Simulation summary

formula, symmetry, system, method, calculated band gap [eV]
Ag8Li, P-3m1, -, DFT (PBEsol), 0.00
Au8Ag, "I4/mmm, no. 139", uniaxially strained by +0.5% along [110], HISS, 0.00